- Sc4Au3Zn in R-3m: r²SCAN Drude plasma energy ħΩ_p 4.29 eV, root-mean-square Fermi velocity 4.72 ×10⁵ m/s, ρ·λ 13.2 ×10⁻¹⁶ Ω m², ħω_p,min 3.89 eV, ħω_p (max) 4.48 eV, electrical resistivity times electron mean free path (ρ·λ) for transport along the best axis 12.5 ×10⁻¹⁶ Ω m²
- C8H4ClN2OTl in P21/c, No. 14: r²SCAN+rVV10 electron effective mass m* 8.00 m₀